Computed values

When gaseous InCl(PH3)⁺ (doublet, cation of: chloro(phosphine)indium) is calculated with ωB97X-D3(BJ), the In-Cl distance is 2.290 Å, the In-P distance is 2.673 Å and the Cl-In-P angle is 102 degrees. When gaseous InCl3(NCMe) (name: (acetonitrile)trichloroindium) is calculated with ωB97X-D3(BJ), the In-Cl distance (center to ligand) is 2.312 Å, the In-N distance is 2.286 Å, the Cl-In-Cl angle is 118 degrees, the smallest Cl-In-N angle is 98 degrees and the largest Cl-In-N angle is 99 degrees. When gaseous InCl2(NH2) (name: amidodichloroindium) is calculated with ωB97X-D3(BJ), the In-Cl distance (center to ligand) is 2.299 Å, the In-N distance is 1.990 Å, the Cl-In-Cl angle is 117 degrees, the smallest Cl-In-N angle is 121 degrees and the largest Cl-In-N angle is 122 degrees. We ran ωB97X-D3(BJ) on gaseous InCl2(StBu)⁺ (doublet, cation of: (tert-butanethiolato)dichloroindium) and found that its In-Cl distance (center to ligand) is 2.250 Å, its In-S distance is 2.513 Å, its Cl-In-Cl angle is 139 degrees, its smallest Cl-In-S angle is 110 degrees and its largest Cl-In-S angle is 111 degrees.